DFT results

| Compound | Case | Theory | Remark | Distance from Zn to its nearest atom [Å] |
|---|---|---|---|---|
| single Zn atom inserted into an amorphous SiCN:H network with 21 at.% H | net charge +1, mean of per-cell minimum-energy sites | DFT (r2SCAN) | this method missed its lab check; the glass is a bond-switching model; the guest binds to a flaw of the glass in some cells; charge or spin leaves the guest in some cells | 1.96 |